With PBEsol ΔSCF on r2SCAN geometries, we obtain for F on N's site in wurtzite GaN [P63mc] (charge 0, atom: Ga with 3 N at 1.99 to 2.06 Å, 2.8 Å from the defect) (remark: such values missed their lab check, which had only other elements) a core-level Ga 2p binding-energy shift (relative to the perfect crystal) of -0.55 eV.